Computed values

With GFN1-xTB (tight binding), we obtain for ordered CuCl0.25I0.75 (Cm) a hole effective mass (harmonic mean over directions) of 1.166 m₀.
With LDA, we obtain for ordered Al0.5In0.5N (R-3m) (uniaxial strain ε = +0.75% along [0001]) an a of 3.049 Å, a cell parameter along the c axis of 15.28 Å, a ρ_calc of 6.875 g/cc, a mean nearest-neighbour (NN) spacing of 2.127 Å, a shortest Al–neighbor distance in the first coordination shell of 2.078 Å and a distance from Al to its farthest first-shell neighbor of 2.078 Å.
With PBEsol, we obtain for Si3CO8 (C2) (remark: without LO-TO splitting) a highest-frequency Γ mode without LO–TO splitting of 1172 cm^-1.
With PET-OMat-S (machine-learned potential), we obtain for Ni3Ru7 (Amm2) ((100) plane strained biaxially by +1.6%, remaining dimensions unchanged) an elastic strain energy of 12.11 meV atom⁻¹ and a direction-averaged in-plane stress σ_ip (positive for tension) of 8.957 GPa.